r2SCAN gives TaIrRhIn [I-4m2] a density of states within about 0.2 eV of the Fermi level of 0.350 states/eV per atom, a mean Fermi velocity of 2.813 10⁵ m/s, a Drude plasma energy (mean over directions) of 2.213 eV, a Drude plasma energy (along c) of 3.303 eV, a resistivity times mean free path, ρλ (mean over directions) of 42.77 10⁻¹⁶ Ω m² and a resistivity times mean free path, ρλ (in the basal plane) of 83.34 10⁻¹⁶ Ω m².